Calculated properties

| crystal | space group | case | functional | remark | transverse orbital magnetoresistance ratio averaged over three axes for field times mean free path of 100 T nm [%] | transverse orbital magnetoresistance ratio averaged over three axes for field times mean free path of 1000 T nm [%] | orbital Δρ<sub>∥</sub>/ρ<sub>0</sub> averaged over three axes at Bℓ = 100 T·nm [%] | orbital Δρ<sub>∥</sub>/ρ<sub>0</sub> averaged over three axes at Bℓ = 1000 T·nm [%] |
|---|---|---|---|---|---|---|---|---|
| Cu<sub>2</sub>GaSr | R-3m | r2SCAN-relaxed structure | r2SCAN + Boltzmann transport with a constant mean free path | not checked against measurements | 1.3 | 33 | 0.88 | 15 |